Compound; Symmetry; System; Functional; Workfunction [eV]
Au2InGa2; P63/mmc; (0001) facet, 13.2 Å thin film; r²SCAN; 4.19
CoPdSi2; P21/m; (010) surface, 9.9 Å film; PBE; 4.65